DFT results

amorphous phase of MgSiO3, reaction Mg-O + HCl → Mg-Cl + H-O of one molecule with one Mg-O bond, single 3.71 Å bond chosen for low ETS, 5 O around the attacked Mg, 2 Si and 1 Mg around the leaving O, whose other bonds make 66°, 116° and 143° with this one by PBE0-D3(BJ) on r2SCAN+rVV10 geometries (remark: a learned potential made the glass; the molecule falls apart with no barrier; the attacked bond doesn't fully break) → calculated product-state energy gap of the cell at the Gamma point 6.33 eV